DFT results

r2SCAN+D3(BJ)+SOC run on tetragonal Cu2SiTe4 (space group #121) finished: near-Fermi-level density of states (DOS, window half-width ≈ 0.4 eV) = 0.567 states/eV per atom
HSE06 hybrid DFT run on orthorhombic Al2AsSb (space group #38) finished: near-Fermi-level density of states (DOS, window half-width ≈ 0.4 eV) = 0.288 states/eV per atom
DFT-LDA run on tetragonal Al4CuTi (space group #139), titanium-site tungsten (W_{Ti}), sublattice concentration 1/4 finished: near-Fermi-level density of states (DOS, window half-width ≈ 0.4 eV) = 0.606 states/eV per atom
optB88-vdW run on trigonal TaZr2Hf2S10 (space group #164), neutral hydrogen interstitial (H_{i}), cell size N_atoms = 45 finished: near-Fermi-level density of states (DOS, window half-width ≈ 0.4 eV) = 0.302 states/eV per atom
r2SCAN+rVV10 run on hexagonal Pd5Pt (space group #187), palladium-site cadmium (Cd_{Pd}) (site 2 of 3), sublattice concentration 1/45 finished: near-Fermi-level density of states (DOS, window half-width ≈ 0.4 eV) = 1.700 states/eV per atom
vdW-DF-cx run on trigonal Pt2TaS2Se4 (space group #156), neutral sulfur on the selenium site (S_{Se}) (site 2 of 4), cell size N_atoms = 36 finished: near-Fermi-level density of states (DOS, window half-width ≈ 0.4 eV) = 0.258 states/eV per atom
HSE06 hybrid DFT run on TaRuCo (space group P63/mmc), neutral Co vacancy, 36-atom cell finished: near-Fermi-level density of states (DOS, window half-width ≈ 0.4 eV) = 0.373 states/eV per atom
rVV10 run on 1T-TaS2, tantalum-site vanadium, sublattice concentration 1/9 finished: near-Fermi-level density of states (DOS, window half-width ≈ 0.4 eV) = 0.439 states/eV per atom, spin polarization near E_F = -1.21 %, cell spin magnetic moment = 1.56 Bohr magnetons, largest on-site spin moment = 1.440 Bohr magnetons
r2SCAN+rVV10 run on monoclinic Mo8V3 (space group #12), vanadium-site niobium (Nb_{V}) (site 2 of 2), sublattice concentration 1/9 finished: near-Fermi-level density of states (DOS, window half-width ≈ 0.4 eV) = 0.536 states/eV per atom
HSE06+D3(BJ) run on trigonal Ti3S4Se2 (space group #156), neutral sulfur vacancy defect (Vac_{S}) (site 1 of 4), cell size N_atoms = 36 finished: near-Fermi-level density of states (DOS, window half-width ≈ 0.4 eV) = 0.230 states/eV per atom
HSE06 hybrid DFT run on tetragonal SnTi2Mg (space group #123), magnesium-site indium (In_{Mg}), sublattice concentration 1/8 finished: near-Fermi-level density of states (DOS, window half-width ≈ 0.4 eV) = 0.619 states/eV per atom
rVV10 run on tetragonal CrWNb2C2 (space group #99), neutral carbon interstitial (C_{i}), cell size N_atoms = 24 finished: near-Fermi-level density of states (DOS, window half-width ≈ 0.4 eV) = 0.519 states/eV per atom
GGA-PBEsol run on Zr4Nb2C3N3 (space group C2/m), neutral C vacancy (site 2 of 2), 36-atom cell finished: near-Fermi-level density of states (DOS, window half-width ≈ 0.4 eV) = 0.309 states/eV per atom
OFR2 run on hexagonal Zn2Ni3Ba (space group #191), zinc-site gallium (Ga_{Zn}), 16.7% Ga doping finished: near-Fermi-level density of states (DOS, window half-width ≈ 0.4 eV) = 0.495 states/eV per atom
HSE06 hybrid DFT run on tetragonal In5IrZr (space group #123) finished: near-Fermi-level density of states (DOS, window half-width ≈ 0.4 eV) = 0.348 states/eV per atom
r2SCAN meta-GGA run on Mg2Ag3Cd3 (space group P-6m2), In substituting for Cd, 1 in 9 finished: near-Fermi-level density of states (DOS, window half-width ≈ 0.4 eV) = 0.265 states/eV per atom
HSE06 hybrid DFT run on tetragonal GaIn2Ag9 (space group #123), neutral indium vacancy defect (Vac_{In}), cell size N_atoms = 24 finished: near-Fermi-level density of states (DOS, window half-width ≈ 0.4 eV) = 0.265 states/eV per atom
BLYP run on Ba2Pt6SnGe (space group C2/m), neutral Ge interstitial, 30-atom cell finished: near-Fermi-level density of states (DOS, window half-width ≈ 0.4 eV) = 0.395 states/eV per atom
BEEF-vdW run on D022 Al3Ta (space group #139), aluminum-site magnesium (Mg_{Al}) (site 1 of 2), sublattice concentration 1/27 finished: near-Fermi-level density of states (DOS, window half-width ≈ 0.4 eV) = 0.210 states/eV per atom
vdW-DF3-opt1 run on tetragonal Ag2RhMg3 (space group #123) finished: near-Fermi-level density of states (DOS, window half-width ≈ 0.4 eV) = 0.315 states/eV per atom
BEEF-vdW run on cubic CoMn2Ge (space group #216) finished: near-Fermi-level density of states (DOS, window half-width ≈ 0.4 eV) = 1.233 states/eV per atom, spin polarization near E_F = -32.29 %, largest on-site spin moment = 2.914 Bohr magnetons
LAK run on Ni3Sn-type InTi3, titanium-site bismuth (Bi_{Ti}), sublattice concentration 1/18 (remark: doubtful: the average over energy may be far from the value at the Fermi level itself, and can even change the other way) finished: near-Fermi-level density of states (DOS, window half-width ≈ 0.4 eV) = 1.041 states/eV per atom
SOGGA11 run on Sc2NbPt9 (space group P4/mmm), Ir substituting for Pt (site 2 of 4), 1 in 18 finished: near-Fermi-level density of states (DOS, window half-width ≈ 0.4 eV) = 0.450 states/eV per atom
mBEEF run on tetragonal SnPd5Y (space group #123) finished: near-Fermi-level density of states (DOS, window half-width ≈ 0.4 eV) = 0.212 states/eV per atom
vdW-DF-cx run on rhombohedral BiSnAg (space group #166), neutral tin vacancy defect (Vac_{Sn}), cell size N_atoms = 24 finished: near-Fermi-level density of states (DOS, window half-width ≈ 0.4 eV) = 0.300 states/eV per atom
GGA-PBEsol run on FeMn2Pd2Ni3 (space group P2/m) (remark: not the ground state) finished: near-Fermi-level density of states (DOS, window half-width ≈ 0.4 eV) = 0.953 states/eV per atom, spin polarization near E_F = -33.11 %, G_VRH = 78.83 GPa, Hill Young's modulus E_H = 206.4 GPa, frequency of the highest optical mode at Γ in the computed cell = 297.6 cm^-1, largest on-site spin moment = 3.475 Bohr magnetons
N12 run on orthorhombic Cu4La2CaSi4 (space group #71), neutral copper vacancy defect (Vac_{Cu}) (4-fold site), cell size N_atoms = 33 finished: near-Fermi-level density of states (DOS, window half-width ≈ 0.4 eV) = 0.487 states/eV per atom
r2SCAN meta-GGA run on rhombohedral PdCo3Ti4 (space group #166), neutral cobalt vacancy defect (Vac_{Co}) (14-fold site), cell size N_atoms = 32 (remark: doubtful) finished: near-Fermi-level density of states (DOS, window half-width ≈ 0.4 eV) = 0.823 states/eV per atom, spin polarization near E_F = 19.64 %, cell spin magnetic moment = 9.21 Bohr magnetons, largest on-site spin moment = 1.532 Bohr magnetons
rVV10 run on tetragonal Sn2AuPd9 (space group #123), neutral gold on the tin site (Au_{Sn}), cell size N_atoms = 24 finished: near-Fermi-level density of states (DOS, window half-width ≈ 0.4 eV) = 0.867 states/eV per atom
BEEF-vdW run on Fe7InN2 (space group Fm-3m) finished: near-Fermi-level density of states (DOS, window half-width ≈ 0.4 eV) = 1.028 states/eV per atom, spin polarization near E_F = -62.94 %, largest on-site spin moment = 3.002 Bohr magnetons
GGA-PBEsol run on Pt6Cu5 (space group P1), Zn substituting for Cu (site 4 of 5), 1 in 15 finished: near-Fermi-level density of states (DOS, window half-width ≈ 0.4 eV) = 0.710 states/eV per atom
GGA-PBEsol run on tetragonal AgSrO2 (space group #123), silver-site manganese (Mn_{Ag}), sublattice concentration 1/8 finished: near-Fermi-level density of states (DOS, window half-width ≈ 0.4 eV) = 0.162 states/eV per atom, spin polarization near E_F = 25.57 %, cell spin magnetic moment = 3.986 Bohr magnetons, largest on-site spin moment = 3.080 Bohr magnetons